Calculated properties

Task: estimate the rev-vdW-DF2 result for Pb₂ZnO₃ (space group P4/nmm, no. 129).
Answer: V/N 18.9 A^3/atom

Q: What does PET-OMat-S (machine-learned potential) give for CuAu-ordered GaInSb₂ (space group P-4m2, no. 115) (uniaxial strain ∥ [110]: +2%)?
A: The V/N is 33.5 A^3/atom.

Q: What does PET-MAD-S 1.6 (machine-learned potential) give for TiNb2MoN4 (space group P3m1)?
A: The V/N is 10.4 A^3/atom.

Q: What does PBE give for MoWN (space group P2/m, no. 10)?
A: The V/N is 12.2 A^3/atom.